DFT results

## LiZn in No. 221
DFT-LDA results
density: 4.553 g/cm³
mean distance to the nearest neighbour: 2.578 Å
lattice constant a: 2.977 Å
shortest distance from Zn to another atom: 2.578 Å

## HfTe2 in P-3m1
PBE+D3(BJ) results
density: 8.408 g/cm³
mean distance to the nearest neighbour: 2.870 Å
lattice constant a: 3.883 Å
lattice constant c: 6.559 Å
mean distance from the Hf site to its 6 nearest neighbours: 2.870 Å
measured: a = 3.95, c = 6.69 Å (1T)

## NbCl5 in No. 14
PBE+D3(BJ) results
density: 2.525 g/cm³
mean distance to the nearest neighbour: 2.293 Å
β of the conventional cell: 118.0 °
measured: NbCl5 (monoclinic, C2/m): density = 2.75 g/cm³

## SrAl2Ag in No. 123
GGA-PBEsol results
density: 4.863 g/cm³
mean distance to the nearest neighbour: 2.912 Å
lattice constant a: 3.314 Å
lattice constant c: 7.754 Å
mean distance from the Al site to its 13 nearest neighbours: 3.133 Å

## TaZrC2 in No. 123
GGA-PBE results
density: 10.22 g/cm³
mean distance to the nearest neighbour: 2.283 Å
lattice constant a: 3.247 Å
lattice constant c: 4.566 Å
mean distance from the Ta site to its 6 nearest neighbours: 2.292 Å

## NaBiSe2 in No. 123
GGA-PBE results
density: 6.119 g/cm³
mean distance to the nearest neighbour: 2.907 Å
measured: NaBiSe2 (NaCl type, disordered cations, Fm-3m): density = 6.4 g/cm³ (powder, pycnometer)

## Lu2GaAlO6 in R3
GGA-PBE results
density: 8.152 g/cm³
mean distance to the nearest neighbour: 1.984 Å
lattice constant a: 5.328 Å
lattice constant c: 13.49 Å

## Ga4NSb3 in No. 38
GGA-PBE results
density: 5.496 g/cm³
mean distance to the nearest neighbour: 2.337 Å
lattice constant a: 4.123 Å
lattice constant b: 8.329 Å
lattice constant c: 11.58 Å
mean distance from the N site to its 4 nearest neighbours: 2.161 Å

## 3C-SiC in No. 216, +0.5% biaxial strain in the (001) plane
GGA-PBEsol results
density: 3.195 g/cm³
mean distance to the nearest neighbour: 1.892 Å
shortest distance from C to its first shell of neighbours: 1.892 Å
longest distance from C to its first shell of neighbours: 1.892 Å
strain normal to the (001) plane: -0.354 %
measured: unstrained SiC (β, F-43m): density = 3.18 g/cm³ (298 K, whisker)

## TiCoCuAl in P4mm
GGA-PBEsol results
density: 6.490 g/cm³
mean distance to the nearest neighbour: 2.493 Å
lattice constant a: 2.803 Å
lattice constant c: 6.426 Å
mean distance from the Cu site to its 14 nearest neighbours: 2.756 Å

## WTaNbC3 in P3m1
DFT-LDA results
density: 12.89 g/cm³
mean distance to the nearest neighbour: 2.186 Å
lattice constant a: 3.109 Å
lattice constant c: 7.599 Å
mean distance from the W site to its 6 nearest neighbours: 2.173 Å

## Cs2YAgCl6 in No. 123, P4/mmm order with 67% unlike pairs
GGA-PBEsol results
density: 3.769 g/cm³
mean distance to the nearest neighbour: 2.818 Å